Simulation summary

Calculations on the reaction SiF4(g) → SiF3* + F* (dissociative adsorption; SiF3 goes to the Si atom and F to the C atom) at an atom of a step's edge and the lower terrace's nearest (bare Si and bare C) on otherwise H-terminated 4H-SiC(000-1) with bilayer steps (2.62 nm² simulation cell) with r2SCAN+rVV10 yield a Bader partial charge of the reacting carbon atom at the transition state of -2.05 e and a Bader partial charge of the reacting fluorine atom at the transition state of -0.85 e.

Calculations on the etch step CH3F(g) → CH3 (on 3 Ti) + F (on 3 Ti) (CH3F breaking its C-F bond) on Ti-terminated TiN(111) surface, free of adsorbates (in-plane supercell area: 0.93 nm2) with r2SCAN+rVV10 (remark: r2SCAN+rVV10's magnetism here may be an artefact) yield an atomic charge of the reacting C atom at the transition state from Bader analysis of 0.20 e and an atomic charge of the reacting F atom at the transition state from Bader analysis of -0.74 e.